1. SnGe2SeTe2 (space group P3m1), S_{Te} center (3-fold site), substitution level 1/8: PBE substitution energy -0.2 eV
2. Ti3CrN4 (space group P4/mmm), P_{N} center (next to 1 Cr and 5 Ti), substitution level 1/16: MACE-MPA-0 (machine-learned potential) substitution energy 3.0 eV